Computed values

1. Si2ON2 (space group Cmc21), Rh on Si's site: hybrid DFT (HSE06) no-phonon line energy for electron trapping by the defect in charge state 0 3.83 eV, dFC (electron capture, initial charge state 0) 0.99 eV, average vibrational quantum for electron capture by a centre of charge 0 88 meV, classical electron capture barrier for charge state 0 2.03 eV, emission maximum assuming radiative electron capture by a center of charge 0 2.84 eV, FWHM at room temperature of the luminescence from electron capture by a centre of charge 0 0.72 eV
2. gaseous SiMe3F, name: fluorotrimethylsilane: B2GP-PLYP-D3(BJ)//ωB97X-D3(BJ) (remark: not checked against measurements) vertical ionization energy 10.87 eV, ionization energy (adiabatic) 9.80 eV
3. an SnS-type monolayer of GeS, at -2% biaxial strain, in a form with the polar displacement turned along the zigzag axis, on the polar form's lattice: DFT (r2SCAN) (remark: not checked against measurements; the gap closes away from the polar form, so it's sensitive to the k-mesh) total-energy difference E − E(polar) 900.72 meV per 4-atom cell
4. amorphous phase of In-Ga-Zn-O with 5:1:6 cation stoichiometry, Ga atom (neighbours O at 1.82, 1.82 and 1.82 Å; H at 1.66 Å; nearest metal Zn at 3.10 Å; 1.66 Å from the defect) at an O vacancy holding two H (charge 0; as two H on metals; the missing O was bonded to 2 In and 1 Ga; nearest metals Ga at 1.8 Å, In at 2.1 Å, Zn at 3.0 Å, In at 3.2 Å and Zn at 3.4 Å): LAK ΔSCF on r2SCAN geometries (remark: not checked against measurements; a learned potential made the glass; includes a lasting rearrangement of the glass) core-electron binding energy shift ΔCEBE of Ga 2p from the Ga mean in the defect-free film 0.22 eV
5. As substituting for one Ru atom at a depth of 4.2 Å in Ru/Si-terminated RuSi(110) (CsCl structure): BEEF-vdW on rescaled rev-vdW-DF2 geometries (remark: the same calculation in rev-vdW-DF2 missed its lab check on pure metals) formation energy of substitutional As at the Ru site relative to AsH3(g) − 3/2 H2(g) and Ru(s) 3.70 eV
6. the gas-phase dissociation Rh(NH2)2⁺ → Rh(NH2) + NH2⁺: ωB97M-V//ωB97X-D3(BJ) (remark: not checked against measurements; a ground state's spin is unsure; spin-contaminated) energy of dissociation at 0 K 6.09 eV
7. COOH(ads) → CO2(ads) + H(ads) on Si-terminated Mo5Si3(110): optB88-vdW//rev-vdW-DF2 (remark: the same calculation in rev-vdW-DF2 missed its lab check) barrier height from the adsorbed reactant to the transition state 0.88 eV
8. wurtzite-type BeO with zinc substituted on 16.7% of the cation sites, fully relaxed Be40Zn8O48 supercell, one special quasi-random structure: DFT-LDA (remark: not checked against measurements) k_t² 1.2 %
9. single Ni atom on free-standing monolayer 1H-MoSe2 with one Se of the top layer substituted by O: HSE06+rVV10 on r2SCAN+rVV10 geometries (remark: not checked against measurements; the path crosses beside the opening; a trap on the path costs more to leave) Ea for penetration of the sheet from above, from the landing site 0.99 eV, through-sheet diffusion barrier from below, starting at the landing site 1.34 eV
10. Au6 cluster on Cu(100), most stable isomer lying flat on the surface: r2SCAN+rVV10 shortest Au-Au distance in the cluster 2.79 Å, shortest interatomic distance to Cu in the surface 2.50 Å, cluster net charge from Bader analysis -1.73 e, net Hirshfeld spin moment of the cluster 0.0 Bohr magnetons, E_adh (vs. isolated cluster at its as-adsorbed geometry, positive if bound) 13.99 eV
11. HfF4(100), reaction Hf* + 4 F* + 2 Al(CH3)3(g) → Hf vacancy + HfF2(CH3)2(g) + 2 AlF(CH3)2(g) at a top Hf atom (originally bonded to 6 F), periodic surface cell, 1.52 nm² in area: RPBE//r2SCAN+rVV10 (remark: r2SCAN+rVV10 missed its lab check on which materials etch) overall reaction energy per removed atom 1.23 eV
12. InGaZnO4 (space group P2/m, No. 10), vacancy-vacancy pair (Va_O–Va_O), ordered-cation model, O site with local environment In×3, Zn×1, mean 2.12 Å, and O site with local environment In×3, Zn×1, mean 2.12 Å, N↑ − N↓ equivalent to 1 μB at q = +1 and 0 μB at q = 0, q = 0 not in its lowest-energy configuration but a metastable one: HISS (remark: one charge is never the lowest (negative U); such values missed their lab check) optical ionization energy (vertical) for electron detrapping from charge 0 1.57 eV, Eem^vert (h⁺ capture, initial q = 0) 2.47 eV